With r²SCAN, we obtain for the calcium nickel nitride (001) surface [P4$_{2}$/mmc, tetragonal] (remark: on (001), C next to Ca, N and Ni, O to Ca and Ni) a dissociation barrier of adsorbed CO$_{2}$ (r2SCAN) of 1.33 eV and an energy of the CO$_{2}$ dissociation transition state with the r2SCAN functional of -0.36 eV.
Calculations on the TaW$_{2}$B$_{4}$ (112) surface [Immm, orthorhombic] with r²SCAN (remark: on (112), next to W) yield a dissociation barrier of adsorbed CO$_{2}$ (r2SCAN) of 1.05 eV, an adsorption energy ΔE$_{ads}$ of CO$_{2}$ dissociated into neighboring fragments, calculated with r2SCAN of -1.25 eV and an energy of the CO$_{2}$ dissociation transition state with the r2SCAN functional of 0.09 eV.
With r²SCAN, we obtain for the epsilon-Cu$_{3}$Sn (001) surface [Pmmn, orthorhombic] (remark: on (001), nearest to Cu) a dissociation barrier of adsorbed CO$_{2}$ (r2SCAN) of 1.44 eV, a r2SCAN CO$_{2}$(g) dissociative chemisorption barrier of 1.355 eV, an adsorption energy ΔE$_{ads}$ of CO$_{2}$ dissociated into neighboring fragments, calculated with r2SCAN of 1.12 eV and an energy of the CO$_{2}$ dissociation transition state with the r2SCAN functional of 1.35 eV.
With r²SCAN, we obtain for the Ba$_{3}$Pd$_{2}$Bi$_{3}$ (010) surface [Cmcm, orthorhombic] (remark: on (010), C next to Ba, O to Ba and Bi) a dissociation barrier of adsorbed CO$_{2}$ (r2SCAN) of 1.96 eV, a r2SCAN CO$_{2}$(g) dissociative chemisorption barrier of 0.594 eV, an adsorption energy ΔE$_{ads}$ of CO$_{2}$ dissociated into neighboring fragments, calculated with r2SCAN of -0.23 eV and an energy of the CO$_{2}$ dissociation transition state with the r2SCAN functional of 0.59 eV.